Calculated properties

## pristine NiAl (110) facet, Cl atom (in Cl3Si; bonded to Si; one of 2 alike) of reacted SiCl4 (split into Cl3Si (on Al and Ni) and Cl (on Al and Ni)), coverage 1.08 per nm²
r²SCAN ΔSCF on r²SCAN+rVV10 geometries results
remark: its lab check passed, but had no case like this; other products may be lower
Cl 2p3/2 BE (vs. EF, one-point calibration to experiment): 199.12 eV

## Al₂O₃(0001) (α phase, clean surface), Al atom (bonded to 3 Cl, and to 3 O of the surface) of intact adsorbed AlCl3, coverage 0.73 per nm²
r²SCAN+rVV10 results
bond distance R(Al–Cl): 2.39 angstrom
length of the shortest bond from aluminum to surface oxygen: 1.87 angstrom
distance from Al to the farthest surface O atom bonded to it: 1.88 angstrom
vertical position with respect to the top non-H surface atom prior to adsorption: 1.1 angstrom